compound	case	method	remark	segregation energy from a substitutional site in bulk RhAl (negative if bound) (most stable site) [eV]
Rh substituting for Al at the Σ5 (310)[001] symmetric tilt grain boundary in CsCl-type RhAl	one antisite atom per 0.84 nm²	RPBE	not checked against measurements	-0.90